Q: What does r2SCAN meta-GGA give for orthorhombic Hf-Pt-Zn compound HfPtZn2 (space group Cmcm)?
A: The net spin moment is 0.00 μB per atom.

Q: What does r²SCAN+rVV10 with HSE06 band edges give for Bi2MoO6(120) deposited on Ca3V2O8(201)?
A: The valence-band edge of Bi2MoO6 above that of Ca3V2O8 is 0.749 eV and the conduction-band edge of Bi2MoO6 above that of Ca3V2O8 is -1.21 eV.

Q: What does r²SCAN+rVV10 with HSE06 band edges give for the monoclinic MoO2(100)/Ca3V2O8(100) contact, lattice match 2 (remark: this method failed a lab check: a barrier's change between two metals on one substrate)?
A: The n-SBH is 0.625 eV and the p-SBH is 4.38 eV.

Q: What does r²SCAN+rVV10 give for Sr3P2O8(0001)/hexagonal GaN(10-10)?
A: The work of separation (WoS) is 0.829 J/m^2, the shortest nearest-neighbour distance across the interface is 2.09 Å and the interface dipole barrier is -2.82 eV.

Q: What does r²SCAN+rVV10 with HSE06 band edges give for Cu(111) on LiGaO2(010) (β-NaFeO2 structure)?
A: The n-SBH is 1.73 eV.

Q: What does r²SCAN with HSE06 band edges give for the GaAs(100)/Zr interface (remark: this method failed a lab check: a barrier's change between two contacts on one III–V crystal; this method failed a lab check: a barrier's change between two nitrides or other such compounds on Si or Ge)?
A: The n-SBH is 0.0245 eV and the p-SBH is 1.20 eV.
In experiments on Zr on GaAs, the Schottky barrier for electrons is 0.77 eV (film, 1e+16 carriers per cm³, MOCVD-grown GaAs, metal deposited in UHV, I-V).

Q: What does r²SCAN+rVV10 give for MgCl2(0001)/RbNdO2(0001)?
A: The work of separation (WoS) is 0.147 J/m^2, the shortest nearest-neighbour distance across the interface is 3.61 Å and the interface dipole barrier is 0.135 eV.

Q: What does r2SCAN meta-GGA give for monoclinic europium ruthenium silicide (EuRuSi2) (space group P2_1/m)?
A: The calculated band gap is 0.00 eV.

Task: estimate the r²SCAN+rVV10 result for alpha-CsSO2F (space group Pnma).
Answer: compression modulus 20 GPa

Task: estimate the r²SCAN+rVV10 with HSE06 band edges result for Cd(0001)/KBr(001).
Answer: n-SBH 2.35 eV

Task: estimate the r²SCAN+rVV10 with HSE06 band edges result for the TaO2(100)/MgGeN2(010) contact (remark: this method failed a lab check: a barrier's change between two metals on one substrate).
Answer: n-SBH 2.23 eV and p-SBH 1.94 eV

Q: What does r²SCAN+rVV10 with HSE06 band edges give for I41/amd YSi2(101) on Pnma Ca2Sn(001) (remark: this method failed a lab check: a barrier's change between two metals on one substrate)?
A: The n-SBH is 0.483 eV and the p-SBH is -0.103 eV.

Q: What does r²SCAN+rVV10 give for Li(111)/Mn2Au(110), lattice match 3?
A: The work of separation (WoS) is 1.86 J/m^2, the shortest nearest-neighbour distance across the interface is 2.62 Å and the CPD is -1.80 eV.

Q: What does r²SCAN+rVV10 give for Mo(110)/corundum-structured Al2O3(11−20)?
A: The interfacial spacing d is 1.65 Å.

Task: estimate the HSE06 + spin-orbit coupling result for the InGaAs (In fraction 0.5625)–In0.75Al0.25As0.5P0.5 heterointerface grown on AlP0.5Sb0.5(001).
Answer: conduction-band edge of In0.75Al0.25As0.5P0.5 above that of In0.5625Ga0.4375As 0.409 eV, valence-band edge of In0.5625Ga0.4375As above that of In0.75Al0.25As0.5P0.5 0.366 eV, calculated band gap E_g of In0.5625Ga0.4375As 0.629 eV and calculated band gap E_g of In0.75Al0.25As0.5P0.5 1.40 eV

Task: estimate the r²SCAN+rVV10 with HSE06 band edges result for Sn(100)/CeO2(110).
Answer: n-SBH 0.875 eV

Q: What does r²SCAN with HSE06 band edges give for WSi/amorphous ZrO2 (remark: a learned potential made the glass; doubtful)?
A: The p-SBH is 3.82 eV.

Task: estimate the r²SCAN+rVV10 result for P42/n Nb3Si(110) on Fm-3m Cu(100), fit 4.
Answer: work of separation (WoS) 4.04 J/m^2, shortest nearest-neighbour distance across the interface 2.55 Å and CPD -0.217 eV

Task: estimate the r²SCAN+rVV10 with HSE06 band edges result for Fm-3m Al(110) on I-42d AgGaS2(101) (remark: this method failed a lab check: a barrier's change between two metals on one substrate).
Answer: n-SBH 0.843 eV and p-SBH 1.43 eV

Q: What does r²SCAN+rVV10 give for AgAlO2(10-10)/CuInSe2(110)?
A: The work of separation (WoS) is 0.671 J/m^2, the shortest nearest-neighbour distance across the interface is 2.01 Å and the interface dipole barrier is -0.286 eV.

Task: estimate the r²SCAN+rVV10 result for F-43m ZnSe(110) on Fm-3m ZrO2(110).
Answer: work of separation (WoS) 0.685 J/m^2, shortest nearest-neighbour distance across the interface 1.90 Å and interface dipole barrier 1.91 eV

Task: estimate the r²SCAN+rVV10 result for Re(10-10)/Au(111), lattice match 4.
Answer: work of separation (WoS) 3.44 J/m^2, shortest nearest-neighbour distance across the interface 2.65 Å and CPD -0.393 eV

Task: estimate the r²SCAN with hybrid band edges result for the amorphous AlScO3/GaN insulator-semiconductor interface (remark: a learned potential made the glass; this method failed a lab check: barrier for electrons).
Answer: conduction band offset (AlScO3 minus GaN) 2.13 eV

Q: What does r²SCAN+rVV10 with HSE06 band edges give for PbSe(100) deposited on RbH(100)?
A: The valence-band edge of PbSe above that of RbH is 1.80 eV and the conduction-band edge of PbSe above that of RbH is -1.79 eV.

Q: What does r²SCAN with HSE06 band edges give for Cd on InP(001) (remark: this method failed a lab check: a barrier's change between two contacts on one III–V crystal; this method failed a lab check: a barrier's change between two nitrides or other such compounds on Si or Ge)?
A: The n-SBH is 0.703 eV and the p-SBH is 0.633 eV.

Q: What does a dielectric-dependent hybrid + spin-orbit coupling give for the SrSn0.25Ti0.75O3–YScO3 heterointerface grown on SrTiO3(001) (remark: this method failed a lab check: barrier for electrons)?
A: The conduction-band edge of YScO3 above that of SrSn0.25Ti0.75O3 is 3.00 eV.

Task: estimate the r²SCAN+rVV10 result for BaO(100)/CaO(100).
Answer: work of separation (WoS) 0.419 J/m^2, shortest nearest-neighbour distance across the interface 2.43 Å and interface dipole barrier -0.247 eV

Task: estimate the r²SCAN+rVV10 result for TiRe(100)/ZnIn2Te4(001), lattice match 2.
Answer: shortest nearest-neighbour distance across the interface 2.67 Å and interface dipole barrier -0.0173 eV

Q: What does r²SCAN+rVV10 give for TiAl3(001)/YOF(0001)?
A: The shortest nearest-neighbour distance across the interface is 2.06 Å and the interface dipole barrier is 1.53 eV.

Q: What does r²SCAN+rVV10 with HSE06 band edges give for Pd(111)/polar orthorhombic hafnia-structured HfO2(210)?
A: The n-SBH is 3.39 eV.

Q: What does r²SCAN+rVV10 with HSE06 band edges give for the Nb(110)/YScO3(001) contact (remark: this method failed a lab check: a barrier's change between two metals on one substrate)?
A: The n-SBH is 1.79 eV and the p-SBH is 4.51 eV.

Task: estimate the r²SCAN+rVV10 result for Ag2SO4(011)/CoCr2O4(110).
Answer: work of separation (WoS) 1.55 J/m^2, shortest nearest-neighbour distance across the interface 2.03 Å and interface dipole barrier -0.458 eV